Calculated properties

With RPBE on rescaled r2SCAN geometries, we obtain for cleavage along a (111) plane doped with S at Cu sites in Cu (No. 225) (S areal density 6.03 nm⁻², i.e. 1 per 3 in-plane primitive cells, uncharged cell, interlayer spacing 2.06 Å at the cut) (remark: the same calculation in r2SCAN missed its lab check) an E_seg per S atom (bulk → relaxed cleavage surface, negative values weaken cohesion) of -1.34 eV and a change in relaxed work of separation ΔW_sep/W_sep,0 relative to the pure crystal of -55.1 %.